Simulation summary

AlN:Mg,Si (8.33 and 8.33 cat%, respectively), layered hexagonal structure with the layers fixed flat (in-plane lattice fixed to that of wurtzite (0001) at +2% biaxial strain, one Al40Mg4Si4N48 special quasirandom structure) was studied in r²SCAN+rVV10 (remark: not checked against measurements), where its energy relative to the wurtzite film equals 276.0 meV per formula unit. vacancy-compensated Si-doped Al0.75Sc0.25N in the layered hexagonal phase, kept flat, with 6.25% Si and 2.08% vacancies per cation site (in-plane lattice fixed to that of wurtzite (0001) at -1% biaxial strain, one Al32Sc12Si3N48 special quasirandom structure) was studied in PBEsol (remark: not checked against measurements), where its energy relative to the wurtzite film equals 307.2 meV per formula unit.